optB88-vdW run on SiGe [#156], neutral silicon vacancy defect, Si-rich case, periodic cell with 36 atoms (remark: doubtful: it includes the strain energy of another functional's geometry) finished: formation energy = 2.10 eV
optB88-vdW run on SnHf2S6 [#162], two-dimensional (2D) nanosheet, 1-layer-thick film finished: ionization energy = 7.01 eV
DFT-HSE06 run on NbHf4C5 [#87], (100) facet, 14.5 Å thick film finished: calculated band gap = 0.00 eV
DFT-r2SCAN run on alpha-diplatinum silicide, manganese-for-platinum substitution, site fraction 1/16 finished: density of states within about 0.4 eV of the Fermi level = 0.266 states/eV per atom
DFT (LDA) run on CrCsP2S7 [#5], chlorine-for-sulfur substitution (site 1 of 4), site fraction 1/28 (remark: doubtful: it includes the strain energy of another functional's geometry) finished: substitution energy = 0.39 eV
MACE-MPA-0 (machine-learned potential) run on VMo2WTe8 [#156], neutral tellurium vacancy defect (site 4 of 8), 36-atom cell, μi = μi(pure element) (remark: doubtful: it includes the strain energy of another functional's geometry) finished: formation energy = 1.98 eV
DFT-HSE06 run on Nb6CN5 [#187], bismuth-for-niobium substitution (site 1 of 3), site fraction 1/24 finished: density of states within about 0.4 eV of the Fermi level = 0.215 states/eV per atom
DFT-PBEsol run on La5CoAu2 [Pbam], (010) surface, 12.4 Å film finished: surface energy = 0.86 J/m2
DFT-PBEsol run on ZnK2Te2 [#15], neutral copper interstitial, 30-atom cell, μi = μi(pure element) finished: formation energy = 2.02 eV
DFT-r2SCAN run on BiIrY [#189], (10-10) facet, 19.7 Å thick film finished: surface energy = 1.03 J/m2
r2SCAN+SOC run on Ta2Mo [P-3m1], (10-10) surface, 11.9 Å film finished: density of states within about 0.2 eV of the Fermi level = 0.905 states/eV per atom
r2SCAN+rVV10 run on Ga2CuNi3Zr2 [#156], (11-20) facet, 8.2 Å thick film finished: work function = 4.38 eV
WC run on BiMgRb [#129], (100) facet, 4.9 Å thick film (remark: doubtful: it includes the strain energy of another functional's geometry) finished: surface energy = 0.34 J/m2
DFT (LDA) run on W2S3Te [#12], two-dimensional (2D) nanosheet, number of layers: 2 finished: calculated smallest direct gap = 1.533 eV
DFT (LDA) run on Nb5Ti5Si6 [#8] finished: density of states within about 0.4 eV of the Fermi level = 0.809 states/eV per atom
DFT-r2SCAN run on B1 scandium monophosphide, selenium-for-phosphorus substitution, site fraction 1/27 finished: substitution energy = -1.06 eV